Simulation summary

Within DFT-r2SCAN, Nb₃P in I-4 is found to have a 300 K resistivity of 8-nm-wide square nanowires from r2SCAN, corrected for spin-orbit interaction where applicable of 253.7 μΩ-cm, a Drude relaxation time at room temperature (r2SCAN, with any spin-orbit correction) of 6.4 fs, a Ziman resistivity ρe-ph at T = 77 K (r²SCAN plus SOC correction, if any) of 37.22 μΩ-cm, a Drude plasma energy at the r2SCAN level, with any correction for the spin-orbit interaction of 1.71 eV, a relative increase in electron-phonon resistivity with temperature at room temperature in r²SCAN (spin-orbit correction included, if any) of 0.370 % per K and a resistivity anisotropy ρ_max/ρ_min (r2SCAN, with any spin-orbit correction) of 1.20.